DFT results

TiV4W3 (P4/mmm, tetragonal)
functional: DFT-r2SCAN
ΔH_f: -0.04 eV atom⁻¹

K2Ac2Ti3O10 (I4/mmm, tetragonal)
functional: DFT-r2SCAN
in-plane (ab) hole effective mass: 1.8 m_e
hole effective mass along the c axis: 28 m_e